DFT results

Formula	Symmetry	System	Functional	Result
RuTa2O6(110) slab	P4_2/mnm	-	DFT (r2SCAN)	surface energy 1.4 J/m²
Ag2CdGeS4	Pna2_1	-	r²SCAN+rVV10	volume 23 Å³ per atom
NaNdS2	R-3m	-	DFT (r2SCAN)	volume 24 Å³ per atom
Sc2TaS6	R-3	start: r²SCAN	G₀W₀@r²SCAN	quasiparticle weight Z at the Fermi level by G0W0 from r2SCAN 0.62; narrowing of the bands at the Fermi level by G0W0 from r2SCAN 3 %; occupied bandwidth by G0W0 from r2SCAN 4.44 eV